We ran DFT-r2SCAN on Sc$_2$SnTe$_4$ (Pnma) and found that its mean atomic volume is 30.8 A^3/atom.

When Ba$_3$Ti$_3$O$_8$ (C2/m) is calculated with r²SCAN, with independent particles, the thin-film extinction coefficient (k) at λ = 193 nm is 0.80 and the thin-film refractive index (n) at λ = 193 nm is 1.90.